Calculated properties

FrScSe2 (P63/mmc)
functional: DFT (r2SCAN)
lowest zone-centre optic mode frequency (negative when imaginary): 35.33 cm^-1
average high-frequency dielectric constant: 6.071
directionally averaged long-wavelength refractive index: 2.464
extraordinary minus ordinary refractive index: -0.207

Sc2InGaO6 (P-3m1, trigonal)
functional: DFT-PBEsol
static k value: 26